DFT results

Compound, Symmetry, Case, Method, Remark, Result
substitutional F on one Si site 3.2 Å below the Si-terminated Mo₃Si(110) surface, -, -, r2SCAN+rVV10 on rescaled rev-vdW-DF2 geometries, the same calculation in rev-vdW-DF2 missed its lab check on pure metals, formation energy of substitutional F on the Si site relative to HF(g) − 1/2 H₂(g) and Si(s) 4.97 eV
"slab of GaN(0001) passivated with OH on ¾ of its uppermost Ga atoms and H₂O on the remaining ¼, at an added HCl coverage of 5.7 per nm²", -, surface unit cell of 1.05 nm², r2SCAN+rVV10, "a rebuilt layer, which a real surface needn't reach; the polar slab has an unscreened field; the starting surface has a lower form", "Bader charge before modification (mean), lifted surface Ga bonded to 1 added Cl 1.74 e; average Bader atomic charge after the modification, for lifted surface Ga bonded to 1 of the added Cl 1.96 e; ⟨d(Ga–N)⟩ before modification (unbroken back bonds, lifted surface Ga bound to 1 added Cl) 1.945 angstrom; mean bond length after surface treatment for the retained back bonds to nitrogen of a lifted surface gallium atom binding 1 added Cl 2.048 angstrom"
"the aqueous conversion of [Nb(O2)2(OH)(H2O)3] (distorted dodecahedral, singlet, ligand bound by 4 O) to [Nb(HO2)(O2)(OH)2(H2O)] (pentagonal bipyramidal, singlet, ligand bound by 3 O and 1 OH, protonated at coordinated O)", -, "balanced by liquid water; ligand, in any protonation state: peroxide", PBE0-D3(BJ)/SMD//B3LYP-D4 with no outer waters, not checked against measurements, ΔG°(25 °C) -6.3 kJ/mol
alpha-quartz SiO2, P3221, "Al on Si's site next to N on O's site, charge +1, spin 1/2, about C1 symmetry, nucleus: Si with 4 O at 1.58 to 1.73 Å, 2.84 Å from the atom with the most spin", DD-PBE0 on HSE06 geometries, -, spin density integrated over the atom's Voronoi cell 0.003 electrons
Cu-on-Ga substitutional defect near the amorphous Al₂O₃/amorphous InGaZnO₄ heterointerface, -, "within non-crystalline InGaZnO₄, 1.9 Å from interface no. 1", TASK, one site in one model; one charge is only metastable; the glass itself may hold the carrier; includes a wider rearrangement of the stack; its depth differs with its charge; the same calculation in HSE06 missed its lab check, "Et − Ev (+1/0), a-InGaZnO₄ -0.66 eV"
adsorbed C₂H₆ on Co/Si-terminated CoSi₂(110), -, -, rev-vdW-DF2, this method missed its lab check, "surface binding energy of the adsorbate, Eb (negative if bound) -0.26 eV; energy of formation from CH₄(g) and H₂(g) 0.46 eV"
amorphous Si2N2O, -, "reaction Si-O + HCl → Si-Cl + H-O of one molecule with one Si-O bond, at one 1.63 Å bond picked for a low transition state, with the attacked Si bonded to 3 O and 1 N, and the leaving O to 2 Si at an angle of 122° to the bond", PBE0-D3(BJ) on r2SCAN+rVV10 geometries, not checked against measurements; a learned potential made the glass, reactant complex energy with respect to the isolated molecule and the empty glass -0.08 eV
"tin-doped HfO₂ in the polar Pca2_1 phase, Sn on 18.8% of cation sites", -, "mechanically free, single Hf₂₆Sn₆O₆₄ SQS, monodomain, long axis as 1, polarization as 3, sign of P taken from the fluorite reference", DFT (LDA), not checked against measurements, elastic constant C11 345 GPa; elastic constant C22 400 GPa; elastic constant C33 383 GPa; elastic constant C23 128 GPa; elastic constant C13 91 GPa; elastic constant C12 140 GPa
amorphous Al2O3 with 7.2 OH per nm², -, "dicarbonyl(methylcyclopentadienyl)(nitrosyl)molybdenum adsorbed on a full inhibitor layer of bis(dimethylamino)dimethylsilane (bound by SiMe2(NMe2)2 + H* → SiC4H12N* + C2H7N; 1.8 per nm²), 1.11 nm² cell", transition-state theory on rev-vdW-DF2//r2SCAN+rVV10, not checked against measurements; one patch of a glass that a learned potential made; the slab has a lower form; with estimated vibrations, common logarithm of k_des in s⁻¹ for the molecularly adsorbed species leaving intact at 150 °C 12.8
"interstitial O in a stack with an a-HfO₂ dielectric, TaN(001) top and bottom electrodes and 4.8 extra O per nm²", -, "at interface 1, 2.2 Å away from the last atomic plane of the electrode, 8.0×10¹³ cm⁻²", DFT-HSE06, one site in one model; only its sign was checked against measurements, ΔSBH for electrons (positive = increase in effective work function) 0.13 eV
OH-terminated m-ZrO₂(-111) (4.5 bridging OH nm⁻²), -, "surface Zr atom (bonded to 7 O, and to O of the adsorbate; 1.5 Å below the adsorbate-free surface's top heavy atom) beside reacted tBuCOOH (split into C5H9O2 (on Zr) and H (on O)), at a coverage of 0.75/nm²", PBEsol ΔSCF on r2SCAN+rVV10 geometries, "its lab check passed, but had no case like this; other products may be lower; less sure for a transition metal in a compound", zirconium 3d5/2 core-electron binding energy shift (ΔCEBE) from the same level in the substrate 0.52 eV
gaseous SnCl4(NH3), -, -, PBE0-D3(BJ), -, "molecular dipole moment 5.85 D; E_HOMO -8.77 eV; theoretical ε_LUMO − ε_HOMO 6.13 eV; zero point energy 115.1 kJ/mol; standard molar entropy at 298 K 423 J/(mol K); strongest infrared absorption peak, harmonic wavenumber 1210 cm-1"